crystal, space group, system, method, remark, result
rutile TiO2, P42/mnm, "Mg on Ti's site, charge -2, atom: Ti with 6 O at 1.88 to 2.00 Å, 2.9 Å from the defect", r2SCAN ΔSCF, "such values missed their lab check, which had only other elements", ΔE_B(Ti 2p) relative to the perfect crystal -0.16 eV; initial-state term of ΔE_B(Ti 2p) (defective minus perfect crystal) -0.21 eV; final-state contribution to the Ti 2p core-level shift relative to the perfect crystal 0.05 eV
monoclinic HfO2(010) sandwiched between TiN(001) electrodes, -, Ti atom (bonded to 1 C at 2.03 Å and 5 N at 2.06 to 2.25 Å; bonded to the added C; in the electrode's outer plane) at C on O's site (2.2 Å into the monoclinic HfO2(010) from the electrode's outer plane) in a stack, LAK ΔSCF on r2SCAN geometries, "atoms' shifts narrowly missed their lab check; one small model of the interface; the stack has a lower, rebuilt form; includes a wider rearrangement of the stack", defect-induced shift in the Ti 2p binding energy of the same atom 0.25 eV
TiN(111)/o-Hf0.5Zr0.5O2/TiN(111) capacitor with 5.6 excess O atoms/nm², -, "Ti atom (bonded to 3 N at 1.99 to 2.09 Å, 2 O at 2.15 Å and 1 F at 2.42 Å; bonded to the added F; in the electrode's outer plane that the polarization points away from) at F on O's site (1.3 Å outside the electrode's outer plane that the polarization points away from) in a stack", LAK ΔSCF on r2SCAN geometries, atoms' shifts narrowly missed their lab check; one small model of the interface; the oxide has a head-to-head domain wall, defect-induced shift in the Ti 2p binding energy of the same atom -0.23 eV
antiferrodistortive SrTiO3, -, "Ti-site W, charge +2, atom: Ti with 6 O at 1.93 to 1.98 Å, 5.5 Å from the defect", HSE06 ΔSCF on r2SCAN geometries, "such values missed their lab check, which had only other elements", ΔE_B(Ti 2p) relative to the perfect crystal 0.06 eV
O-enriched TiN(001)/monoclinic ZrO2(010)/TiN(001) heterostructure (O excess of 5.5 nm⁻²), -, Ti atom (bonded to 1 O at 1.85 Å and 5 N at 2.11 to 2.34 Å; 2.0 Å from the defect's centre; in the electrode's outer plane) at an O vacancy (2.0 Å into the monoclinic ZrO2(010) from the electrode's outer plane) in a stack, PBEsol ΔSCF on r2SCAN geometries, atoms' shifts narrowly missed their lab check; one small model of the interface; includes a wider rearrangement of the stack; atoms move off their sites; the defect has rebonded away from its first site, "defect-induced shift in the Ti 2p binding energy of the same atom 0.01 eV; initial-state component of the Ti 2p CLS vs. the same atom in the defect-free cell -0.08 eV; Ti 2p ΔBE, final-state part (with defect minus without, same atom) 0.09 eV"
amorphous Al2O3 capacitor with TiN(001) electrodes and 5.2 excess O atoms per nm², -, Ti atom (bonded to 1 O at 1.90 Å and 6 N at 2.10 to 2.35 Å; bonded to the added O; 4.3 Å into the electrode from the electrode's outer plane) at interstitial O (3.2 Å into the electrode from the electrode's outer plane) in a stack, PBEsol ΔSCF on r2SCAN geometries, "atoms' shifts narrowly missed their lab check; one small model of the interface; the stack has a lower, rebuilt form", "defect-induced shift in the Ti 2p binding energy of the same atom 0.28 eV; initial-state component of the Ti 2p CLS vs. the same atom in the defect-free cell 0.27 eV; Ti 2p ΔBE, final-state part (with defect minus without, same atom) 0.01 eV"